We ran r2SCAN on a (101) slab of platinum telluride (PtTe) (#131) (d_slab = 6.8 Å) and found that its work function Φ is 5.14 eV.